crystal & space group & functional & remark & result \\
\hline
triclinic Br$_{3}$ClI$_{8}$ & P1, #1 & r2SCAN+D3(BJ) & - & directionally averaged hole effective mass (harmonic mean) 2.196 m_e; maximum zone-centre vibrational frequency of the computational cell 226.0 cm^-1; mixing enthalpy with respect to P1 I$_{2}$Br and P1 I$_{2}$Cl 3.542 meV atom⁻¹ \\
Li4CaSb2 & R-3m & r2SCAN & - & directionally averaged hole effective mass (harmonic mean) 0.298 m_e \\
rhombohedral Cu2ScNaCl6 & R-3 & BEEF-vdW & doubtful & directionally averaged hole effective mass (harmonic mean) 4.002 m_e \\
rhombohedral Cd$_{2}$O$_{5}$Sc$_{2}$ & R3m, #160 & r2SCAN & - & directionally averaged hole effective mass (harmonic mean) 0.964 m_e \\
rhombohedral AgAuBiCl$_{6}$Tl & R3, #146 & SG4 & - & directionally averaged hole effective mass (harmonic mean) 3.911 m_e \\
orthorhombic Bi$_{2}$OSe$_{2}$ & Cmc2$_{1}$, #36 & PBEsol+D3(BJ) & - & directionally averaged hole effective mass (harmonic mean) 0.667 m_e \\
BaHOI & P63mc & r2SCAN & - & directionally averaged hole effective mass (harmonic mean) 1.185 m_e \\
tetragonal CaS$_{5}$Sr$_{4}$ & I4/mmm, #139 & mBEEF & - & directionally averaged hole effective mass (harmonic mean) 0.636 m_e \\
hexagonal AsBCa$_{3}$O$_{3}$ & P6$_{3}$/mmc, #194 & r2SCAN & - & directionally averaged hole effective mass (harmonic mean) 0.830 m_e \\
tetragonal AlGa$_{2}$P$_{2}$Sb & I$\bar{4}$m2, #119 & PBEsol+D3(BJ) & - & directionally averaged hole effective mass (harmonic mean) 0.182 m_e \\
orthorhombic AlO$_{4}$V & Cmcm, #63 & LDA & - & directionally averaged hole effective mass (harmonic mean) 1.825 m_e; G$_{VRH}$ 72.57 GPa; Hill-averaged Young's modulus 181.3 GPa; polycrystalline Poisson's ratio ν (Hill average) 0.249; longitudinal sound velocity v$_{l}$ (polycrystalline) 7.613 km s⁻¹ \\
rhombohedral Be$_{2}$MgSe$_{5}$Zn$_{2}$ & R3m, #160 & r2SCAN & - & directionally averaged hole effective mass (harmonic mean) 0.423 m_e \\
monoclinic CuLi$_{5}$O$_{4}$ & C2/m, #12 & LDA+U & doubtful & directionally averaged hole effective mass (harmonic mean) 2.887 m_e \\
rhombohedral Cl$_{6}$Cu$_{2}$GePb & R$\bar{3}$, #148 & r2SCAN+rVV10 & - & directionally averaged hole effective mass (harmonic mean) 1.837 m_e \\
monoclinic Ca$_{3}$Se$_{8}$Sr & P2, #3 & AM05 & doubtful: the gap is so narrow that the bands may be inverted & directionally averaged hole effective mass (harmonic mean) 0.551 m_e \\
monoclinic Ag$_{3}$AuLi$_{4}$S$_{4}$ & C2/m, #12 & PBEsol & - & directionally averaged hole effective mass (harmonic mean) 0.438 m_e; G$_{VRH}$ 12.48 GPa; Hill-averaged Young's modulus 34.11 GPa; maximum zone-centre vibrational frequency of the computational cell 412.7 cm^-1; mixing enthalpy with respect to Cmme LiAgS and Cmme LiAuS -3.348 meV atom⁻¹; polycrystalline Poisson's ratio ν (Hill average) 0.367 \\
rhombohedral CdMg$_{6}$S$_{7}$ & R3m, #160 & PBEsol & - & directionally averaged hole effective mass (harmonic mean) 0.617 m_e; G$_{VRH}$ 18.02 GPa; Hill-averaged Young's modulus 49.00 GPa; elastic modulus C$_{11}$ 88.75 GPa; elastic modulus C$_{12}$ 45.92 GPa \\
trigonal CsF$_{6}$NaSe & P312, #149 & PBEsol+D3(BJ) & doubtful & directionally averaged hole effective mass (harmonic mean) 4.308 m_e \\
InGa3AlN5 & R3m & PBEsol & - & directionally averaged hole effective mass (harmonic mean) 0.488 m_e \\
monoclinic Cu$_{2}$Ga$_{2}$STe$_{3}$ & C2, #5 & r2SCAN & - & directionally averaged hole effective mass (harmonic mean) 0.243 m_e; maximum zone-centre vibrational frequency of the computational cell 300.8 cm^-1 \\
rhombohedral CaO$_{3}$Zr & R$\bar{3}$c, #167 & LDA & - & directionally averaged hole effective mass (harmonic mean) 0.742 m_e \\
cubic CaF$_{6}$MgRb$_{2}$ & Fm$\bar{3}$m, #225 & rev-vdW-DF2 & doubtful & directionally averaged hole effective mass (harmonic mean) 3.313 m_e \\
monoclinic Br$_{2}$Cl$_{4}$GaGeRb & C2, #5 & PBEsol+D3(BJ) & doubtful & directionally averaged hole effective mass (harmonic mean) 3.688 m_e \\
monoclinic Ba$_{2}$Bi$_{2}$S$_{5}$ & C2/m, #12 & r2SCAN+D3(BJ)-ATM & - & directionally averaged hole effective mass (harmonic mean) 0.366 m_e \\
monoclinic GdO$_{4}$Sb & P2/c, #13 & PBEsol & doubtful & directionally averaged hole effective mass (harmonic mean) 1.707 m_e \\
triclinic Au$_{2}$La$_{2}$OS$_{5}$ & P1, #1 & r2SCAN & - & directionally averaged hole effective mass (harmonic mean) 1.569 m_e; maximum zone-centre vibrational frequency of the computational cell 411.3 cm^-1; mixing enthalpy with respect to P21/m LaAuO$_{3}$ and P21/m LaAuS$_{3}$ 37.28 meV atom⁻¹ \\
trigonal BaINSr & P$\bar{3}$m1, #164 & PBEsol & doubtful & directionally averaged hole effective mass (harmonic mean) 3.536 m_e \\
KTlS & P3m1 & PBEsol+D3 & - & directionally averaged hole effective mass (harmonic mean) 0.979 m_e \\
Lu2InGaN4 & Amm2 & LDA & doubtful & directionally averaged hole effective mass (harmonic mean) 1.138 m_e \\
Cs2Au2TiS4 & C222 & PBEsol & - & directionally averaged hole effective mass (harmonic mean) 0.677 m_e; G$_{VRH}$ 19.07 GPa; Hill-averaged Young's modulus 48.07 GPa; maximum zone-centre vibrational frequency of the computational cell 400.9 cm^-1; polycrystalline Poisson's ratio ν (Hill average) 0.261; longitudinal sound velocity v$_{l}$ (polycrystalline) 3.159 km s⁻¹ \\
cubic F$_{6}$PbRb$_{2}$Zn & Fm$\bar{3}$m, #225 & LDA & - & directionally averaged hole effective mass (harmonic mean) 0.839 m_e \\
CaMgTe2 & Cmcm & PBEsol & - & directionally averaged hole effective mass (harmonic mean) 0.298 m_e \\